ZnMe2 adsorbed on hydroxylated monoclinic HfO2(-111), with 2.3 terminal OH and 2.3 bridging OH per nm², associative (non-dissociative) adsorption at 0.76 nm⁻² | rev-vdW-DF2//r2SCAN+rVV10 (remark: not checked against measurements) | adsorption energy E_ads (negative = exothermic): -0.72 eV
HF on H-precovered Ru(0001) at one monolayer, H in fcc hollows, associative (non-dissociative) adsorption at 0.99 nm⁻² | vdW-DF2 (remark: not checked against measurements) | adsorption energy E_ads (negative = exothermic): -0.13 eV
Co(CO)₃(NO)/α-cristobalite SiO₂(101), surface groups: 2.4 OSiMe3 nm⁻² + 2.4 OH nm⁻², associative (non-dissociative) adsorption at 0.61 nm⁻² | RPBE-D3//r2SCAN+rVV10 (remark: not checked against measurements; one of several forms of this termination) | adsorption energy E_ads (negative = exothermic): -0.47 eV
SiO* on Si-terminated t-WSi₂(112) | RPBE//rev-vdW-DF2 (remark: the same calculation in rev-vdW-DF2 missed its lab check) | E_ads (negative if bound): -1.97 eV | E_form (ref. H₂O(g), SiH₄(g), H₂(g)): -0.62 eV
benzotriazole adsorbed on TiN(111), with a full layer of O in the places of the next N, associative (non-dissociative) adsorption at 1.08 nm⁻² | r2SCAN+rVV10 (remark: not checked against measurements; an idealized termination; a bond of the surface opens) | adsorption energy E_ads (negative = exothermic): -0.89 eV
monomeric TMA on silicon(100)-(2×1) with one Br atom on each dimer atom, associative (non-dissociative) adsorption at 0.85 nm⁻² | rev-vdW-DF2//r2SCAN+rVV10 (remark: not checked against measurements; counts from the monomer, though the vapour can be largely dimers; at best metastable, as a reacted form is lower in r2SCAN+rVV10) | adsorption energy E_ads (negative = exothermic): -0.38 eV
adsorbed SF₄ on the Si₀.₅Ge₀.₅(100)-2×1 surface with singly H-terminated dimers (one H per dimer atom), associative (non-dissociative) adsorption at 0.82 nm⁻² | RPBE-D3//r2SCAN+rVV10 (remark: not checked against measurements; one random arrangement of the alloy; at best metastable, as a reacted form is lower in r2SCAN+rVV10) | adsorption energy E_ads (negative = exothermic): -0.23 eV
atomic Cl adsorbed on Al/Ni-terminated NiAl(110) precovered with 10.7 O per nm², 0.94 nm² cell | rev-vdW-DF2 (remark: this method missed its lab check on clean surfaces; the surface itself rearranges) | E_ads (negative if bound): -3.27 eV | change in adsorption energy relative to the clean surface (positive = weaker binding): 0.05 eV